Calculations on hexagonal Ca₃Cu₈Sn₄ (P6₃mc) with r2SCAN yield a plasma frequency ω_p of 2.46 eV, a r.m.s. Fermi speed of 3.41 ×10⁵ m/s, a ρ_0 × λ of 30.2 ×10⁻¹⁶ Ω m², a minimum unscreened plasma frequency of 2.30 eV, a max. plasma freq. of 2.54 eV and a ρ_0λ along the best axis of 29.2 ×10⁻¹⁶ Ω m².
With r2SCAN, we obtain for tetragonal FeCoRh₆ (P4/mmm) a plasma frequency ω_p of 5.88 eV, a r.m.s. Fermi speed of 4.70 ×10⁵ m/s, a ρ_0 × λ of 7.40 ×10⁻¹⁶ Ω m², a minimum unscreened plasma frequency of 5.60 eV, a max. plasma freq. of 6.02 eV and a ρ_0λ along the best axis of 7.13 ×10⁻¹⁶ Ω m².
Calculations on orthorhombic CrGeOS (Amm2) with r2SCAN+rVV10 yield a plasma frequency ω_p of 2.74 eV, a r.m.s. Fermi speed of 2.84 ×10⁵ m/s, a ρ_0 × λ of 22.0 ×10⁻¹⁶ Ω m², a minimum unscreened plasma frequency of 1.25 eV, a max. plasma freq. of 4.25 eV and a ρ_0λ along the best axis of 11.2 ×10⁻¹⁶ Ω m².
With r2SCAN, we obtain for tetragonal ordered CoGa₀.₅Al₀.₅ (P4/mmm) a plasma frequency ω_p of 4.27 eV, a r.m.s. Fermi speed of 6.19 ×10⁵ m/s, a ρ_0 × λ of 18.7 ×10⁻¹⁶ Ω m², a minimum unscreened plasma frequency of 4.07 eV, a max. plasma freq. of 4.66 eV and a ρ_0λ along the best axis of 15.3 ×10⁻¹⁶ Ω m².
With r2SCAN, we obtain for tetragonal SrTi₂As₂O (P4/mmm) a plasma frequency ω_p of 1.13 eV, a r.m.s. Fermi speed of 1.97 ×10⁵ m/s, a ρ_0 × λ of 79.4 ×10⁻¹⁶ Ω m², a minimum unscreened plasma frequency of 0.84 eV, a max. plasma freq. of 1.26 eV and a ρ_0λ along the best axis of 68.2 ×10⁻¹⁶ Ω m².
With r2SCAN, we obtain for monoclinic Pt₂AlSn (P2₁/m) a plasma frequency ω_p of 6.30 eV, a r.m.s. Fermi speed of 9.38 ×10⁵ m/s, a ρ_0 × λ of 12.1 ×10⁻¹⁶ Ω m², a minimum unscreened plasma frequency of 4.94 eV, a max. plasma freq. of 7.12 eV and a ρ_0λ along the best axis of 9.65 ×10⁻¹⁶ Ω m².
Calculations on monoclinic Nb₄BSe₅ (C2/m) with r2SCAN yield a plasma frequency ω_p of 2.17 eV, a r.m.s. Fermi speed of 4.17 ×10⁵ m/s, a ρ_0 × λ of 46.3 ×10⁻¹⁶ Ω m², a minimum unscreened plasma frequency of 0.82 eV, a max. plasma freq. of 3.36 eV and a ρ_0λ along the best axis of 21.7 ×10⁻¹⁶ Ω m².
With r2SCAN, we obtain for cubic LaAu₄As (F4̄3m) a plasma frequency ω_p of 0.44 eV, a r.m.s. Fermi speed of 2.22 ×10⁵ m/s and a ρ_0 × λ of 587 ×10⁻¹⁶ Ω m².
Calculations on orthorhombic KFeUS₃ (Cmcm) with r2SCAN yield a plasma frequency ω_p of 1.57 eV, a r.m.s. Fermi speed of 2.68 ×10⁵ m/s, a ρ_0 × λ of 55.1 ×10⁻¹⁶ Ω m², a minimum unscreened plasma frequency of 0.17 eV, a max. plasma freq. of 1.95 eV and a ρ_0λ along the best axis of 34.8 ×10⁻¹⁶ Ω m².
With r2SCAN, we obtain for monoclinic Fe₂Pd₄Pt₃ (C2/m) a plasma frequency ω_p of 3.99 eV, a r.m.s. Fermi speed of 3.30 ×10⁵ m/s, a ρ_0 × λ of 14.1 ×10⁻¹⁶ Ω m², a minimum unscreened plasma frequency of 3.67 eV, a max. plasma freq. of 4.41 eV and a ρ_0λ along the best axis of 12.7 ×10⁻¹⁶ Ω m².
With r2SCAN, we obtain for triclinic PdCu₇Zn₄ (P1̄) a plasma frequency ω_p of 7.74 eV, a r.m.s. Fermi speed of 10.1 ×10⁵ m/s, a ρ_0 × λ of 8.55 ×10⁻¹⁶ Ω m², a minimum unscreened plasma frequency of 7.17 eV, a max. plasma freq. of 8.31 eV and a ρ_0λ along the best axis of 7.53 ×10⁻¹⁶ Ω m².
With r2SCAN, we obtain for V4GaC2S (P-6m2) a plasma frequency ω_p of 3.73 eV, a r.m.s. Fermi speed of 2.97 ×10⁵ m/s, a ρ_0 × λ of 12.1 ×10⁻¹⁶ Ω m², a minimum unscreened plasma frequency of 1.78 eV, a max. plasma freq. of 4.40 eV and a ρ_0λ along the best axis of 8.97 ×10⁻¹⁶ Ω m².